{"formula": "antifluorite Mg2Sn", "sg": "Fm-3m", "xc": "GGA-PBE", "lattice constant a [Å]": 6.810, "density [g/cm³]": 3.518, "mean distance to the nearest neighbour [Å]": 2.949, "shortest distance from Mg to its first shell of neighbours [Å]": 2.949, "longest distance from Mg to its first shell of neighbours [Å]": 2.949, "measured": "a = 6.76 Å (cF12), density 3.591 g/cm³"}